{"compound": "clean Si(001)-2×1", "system": "reaction Si2H6(g) → Si2H5* + H* (dissociative adsorption) at the two atoms of one dimer (bare Ge and bare Ge), 2.36 nm² cell", "method": "transition-state theory on HSE06-D3(BJ)//r2SCAN+rVV10", "remark": "r2SCAN+rVV10 missed its lab check on barriers", "log10(k/s⁻¹) from the adsorbed state at 800 °C": 9.3, "log10(k/s⁻¹) from the adsorbed state at 1000 °C": 9.8}
{"compound": "monoclinic IGZO", "space_group": "#10", "system": "Mg–vacancy complex (Mg_Zn–v_Zn), Ga and Zn ordered in rows, charge -1, spin 1/2, about C1 symmetry, nucleus: Ga with 5 O at 1.87 to 2.15 Å, 1.89 Å from the atom with the most spin", "method": "r2SCAN on HSE06 geometries", "remark": "this charge is never the stable one", "⁶⁹Ga quadrupolar coupling constant CQ [MHz]": -10.2, "Voronoi spin population of the atom [electrons]": -0.009}
{"compound": "gas-phase reaction of Rh(CH₂CHCH₂)(CO)₂ with HCl giving the oxidative-addition product RhH(CH₂CHCH₂)Cl(CO)₂", "method": "r2SCAN-D4//ωB97X-D3(BJ)", "remark": "the same calculation in ωB97M-V missed its lab check on activation energies", "enthalpic barrier at 298 K from infinitely separated reactants along the singlet reaction path [kJ mol⁻¹]": 32.5}
{"compound": "Cu_Zr defect in a free-standing 1T-ZrS₂ monolayer", "method": "rev-vdW-DF2", "remark": "such values missed their lab check", "acceptor level (0/-) above Ev [eV]": 0.37, "acceptor level (0/-) below Ec [eV]": 0.77, "defect level ε(0/-1) with respect to the vacuum level [eV]": -6.22, "double acceptor level (-/2-) above Ev [eV]": 1.13, "double acceptor level (-/2-) below Ec [eV]": 0.00, "defect level ε(-1/-2) with respect to the vacuum level [eV]": -5.46}
{"compound": "Cl solute atom in the Σ7 (321)/[1̄11] symmetric tilt GB in face-centred cubic Ir", "system": "one solute atom per 0.83 nm²", "method": "PBEsol", "remark": "only its sign in r2SCAN was checked against measurements", "Rice-Wang change in cleavage work per impurity atom (negative when embrittling), impurity left in place on cleavage [eV]": -3.34}
{"compound": "glassy phosphosilicate network of composition Si₃₂P₄O₇₄ with 0.125 P atoms per Si", "system": "one H2 molecule, at one cell's lowest site, centred 2.94 Å from the nearest atom of the undisturbed glass, closest contact H to O 2.60 Å", "method": "PBE0-D3(BJ) on r2SCAN+rVV10 geometries", "remark": "not checked against measurements; the glass is a bond-switching model", "dissolution energy (referenced to the free gas, negative if favorable) [eV]": -0.15}
{"compound": "zinc-blende gallium(III) arsenide", "space_group": "#216", "system": "substitutional K impurity at the Ga site, charge -2, K relaxed off the site", "method": "r2SCAN", "closest K···As contact distance among As atoms adjacent to K or to its site before relaxation [Å]": 2.90, "potassium–arsenic separation (2nd–4th closest As atoms neighbouring K or its initial position) [Å]": 2.93}
{"compound": "Si(001)-(2×1), bare except at the reaction site", "system": "reaction SiHCl* → Si* + HCl(g) (elimination from an adsorbed fragment; the group's Cl leaves with one of its own H atoms) bridging the two atoms of one dimer (Si and Si), 2.36 nm² cell", "method": "rev-vdW-DF2//r2SCAN+rVV10", "remark": "not checked against measurements; the path was followed in a higher electronic state; the products lie above the transition state; the saddle covers only part of the step", "effective energy barrier including the desorption step (largest climb from any state to any later state) [eV]": 2.29}
{"compound": "bare cobalt(0001)", "system": "reaction Hf(NMe2)4 → C8H23HfN4* + H* (by C-H scission; Hf(NMe2)4 = tetrakis(dimethylamido)hafnium) at a full inhibitor layer of (dimethylamino)trimethylsilane (bound by SiMe3(NMe2) → SiC5H14N* + ½ H2; 2.0 per nm²), less one molecule per cell,, 1.47 nm² cell", "method": "r2SCAN+rVV10", "remark": "an unconfirmed saddle", "qB(reacting Co, TS) from Bader charge analysis [e]": 0.07, "qB(reacting C, TS) from Bader charge analysis [e]": 0.37, "qB(reacting H, TS) from Bader charge analysis [e]": -0.22}
{"compound": "the reaction MoO(NH3)* → MoO(NH2)* + H* on Mo/N-terminated β-Mo2N(001)", "method": "RPBE//rev-vdW-DF2", "intrinsic activation energy of the surface step, from the adsorbed reactant [eV]": 0.64}
{"compound": "V_Bi point defect in a suspended BiOCl monolayer", "method": "dielectric-dependent range-separated hybrid r2SCAN", "remark": "the same atoms are lower as another defect; such values missed their lab check", "acceptor level (0/-) above Ev [eV]": 1.29, "acceptor level (0/-) below Ec [eV]": 3.64, "defect level ε(0/-1) with respect to the vacuum level [eV]": -7.52}
{"compound": "iron–molybdenum neutral-atom pair in isolation", "system": "lowest electronic state found, spin-unrestricted", "method": "scalar-relativistic PBE0", "remark": "unlike r2SCAN's", "number of spin-up minus spin-down electrons with the atoms 1.1 Å apart": 2}
{"compound": "electron-impact fragmentation of TiCl₃(NH₃) gas into the anion TiCl₃⁻ and the cation NH₃⁺", "method": "CCSD(T)//ωB97X-D3(BJ)", "remark": "not checked against measurements; some of this molecule's thresholds have a large triples correction", "thermochemical threshold Eth(0 K) [eV]": 9.48}
{"compound": "bare Cu(110) following fluorine adsorption, 11.2 × 10¹⁴ cm⁻² F added", "system": "reaction HF(g) → F(surface) + 1/2 H2(g), 0.72 nm² cell", "method": "rev-vdW-DF2//r2SCAN+rVV10", "remark": "r2SCAN+rVV10 missed its lab check; a rebuilt layer, which a real surface needn't reach", "cumulative average reaction energy up to this coverage, starting from zero [eV]": -0.09}
{"compound": "amorphous In-Ga-Zn-O (In:Ga:Zn = 2:1:3)", "system": "O atom (bonded to 2 In and 2 Zn; 3.24 Å from the defect) at an O vacancy (charge +2; the missing O was bonded to 2 In and 2 Zn; nearest metals Zn at 2.5 Å, Zn at 2.5 Å, In at 2.5 Å, In at 3.0 Å and Zn at 3.1 Å)", "method": "r2SCAN", "remark": "not checked against measurements; a learned potential made the glass; without the cell's charged background, about 0.2 eV higher per unit of positive charge; with the core hole its sign may differ", "O 1s binding energy shift in the initial-state approximation, relative to the O mean in the pristine film [eV]": 0.27, "O 1s BE shift (initial state only, same atom, defective minus pristine) [eV]": 0.19}
{"compound": "cubic molybdenum", "space_group": "#229", "system": "step edge parallel to [011̄] (vicinal tilt toward (111)) between (211) terraces, unreconstructed, one layer high", "method": "RPBE on rescaled PBEsol geometries", "remark": "not checked against measurements; not converged with the slab's thickness or the k-mesh; not resolved from the numerical error", "step-step interaction coefficient A (energy per unit length A/w², terrace width w) [meV Å]": -458}